HSE run on trigonal SnSi2Ge3 (No. 156), -1% biaxial strain in the (0001) plane (remark: doubtful) finished: theoretical smallest direct gap = 0.361 eV
HSE run on tetragonal Nb3Cu2 (No. 139), at 4 GPa finished: volume = 15.3 Å³ per atom
r2SCAN+D3(BJ) run on rhombohedral LiIrSe2 (No. 166) finished: energy of formation = -0.69 eV per atom
GGA-PBEsol run on monoclinic HfNbV2C4 (No. 10) finished: resistivity at 300 K = 38.9 μΩ cm
r2SCAN+D3(BJ) run on triclinic As4Te3SeCl4 (No. 1) (remark: doubtful: the cell and its end members may not have kept one structure) finished: energy of mixing from AsSeCl and AsTeCl in the C2/m structure = 4.476 meV/atom
SCAN run on tetragonal SrMn2C2 (No. 139) finished: density of states within about 0.2 eV of the Fermi level = 0.337 states/eV per atom, spin polarisation near the Fermi level = -41.76 %, largest spin moment on one atom = 2.121 μB
DFT-LDA run on Ti2Nb3 (R-3m) finished: volume = 16.6 Å³ per atom
GGA-PBEsol run on rhombohedral K4BeAs2 (No. 166) (remark: doubtful) finished: mean electronic relative permittivity = 4.708, long-wavelength refractive index (mean over directions) = 2.170
GGA-PBEsol run on rhombohedral InAl3AsBi3 (No. 160) finished: lowest optical phonon at the zone centre (negative if imaginary) = 21.59 cm⁻¹
HISS run on Co4Al3Ge (P4/mmm), -3% biaxial strain in the (001) plane (remark: doubtful) finished: volume = 11.1 Å³ per atom
PET-OMat-S (machine-learned potential) run on Hf4Mn (I4/m) finished: volume = 19.8 Å³ per atom
r2SCAN+D3(BJ)-ATM run on tetragonal Au2ZnSnTe4 (No. 121) finished: energy of formation = -0.17 eV per atom
DFT-LDA run on tetragonal Mg2ScPd3 (No. 123), +1.5% uniaxial strain along [110] finished: density of states within about 0.2 eV of the Fermi level = 0.471 states/eV per atom
MACE-MPA-0 (machine-learned potential) run on rhombohedral YPdZn4 (No. 160) (remark: doubtful: the cell is unstable against strain in DFT) finished: elastic constant C44 = 16.03 GPa, Poisson's ratio (Hill average) = 0.406, longitudinal speed of sound in a polycrystal = 3.748 km/s, transverse speed of sound in a polycrystal = 1.492 km/s, elastic Debye temperature = 195.4 K
vdW-DF-cx run on hexagonal Laves phase ZrAl2 finished: density of states within about 0.4 eV of the Fermi level = 0.381 states/eV per atom
DFT-LDA run on CaSnF6 (P312), at 4 GPa (remark: without LO-TO splitting) finished: top optical phonon = 614 cm⁻¹
r²SCAN run on tetragonal KBiF4 (No. 123) finished: energy of formation = -2.79 eV per atom
DD-RSH-CAM run on orthorhombic ordered Zn0.2Cd0.8S0.2Se0.8 (No. 44), +1.5% shear strain between [100] and [010] finished: theoretical smallest direct gap = 1.754 eV
LDA+U+SOC run on PbCrF6 (R-3) finished: density of states within about 0.2 eV of the Fermi level = 0.497 states/eV per atom, largest spin moment on one atom = 2.189 μB, largest orbital moment on one atom, in size = 0.021 μB
r²SCAN run on cubic ScAgIn2 (No. 225) (remark: without LO-TO splitting) finished: top optical phonon = 189 cm⁻¹
PET-OMat-S (machine-learned potential) run on cubic Gd3CoSn (No. 221) finished: longitudinal speed of sound in a polycrystal = 3.253 km/s, transverse speed of sound in a polycrystal = 1.597 km/s, elastic Debye temperature = 177.2 K
GGA-PBEsol run on monoclinic Na2AcYSe4 (No. 10) finished: bulk modulus = 37 GPa
DFT-LDA run on triclinic Ag2ZnSiS2TeSe (No. 1) finished: mean electron mass = 0.11 electron masses
PET-OMat-S (machine-learned potential) run on γ''-NbNi3 (No. 139), +1% uniaxial strain along [110] finished: lowest optical phonon at the zone centre (negative if imaginary) = 173.1 cm⁻¹